First-principles data

[PBEsol] bare α-quartz SiO2(0001), closed by siloxane bridges, band of the antisymmetric N-C stretch of CH3 bonded to N (mixed with the rock of CH3 bonded to N; one mode per cell) at the reacting site after the step SiMe3(NMe2) → SiMe3* + NMe2*, 1.4 nm² cell (remark: not checked against measurements; the product may have lower forms; rough, from few k-points): sum of the two in-plane components of the infrared intensity per cell = 91 km/mol